Calculated properties

| formula | symmetry | theory | calculated gap in the Hubbard-I limit, where it is zero or a 4f level sets it [eV] |
|---|---|---|---|
| GdLuFe4 | R-3m | PBEsol with Hubbard-I f levels | 0.0 |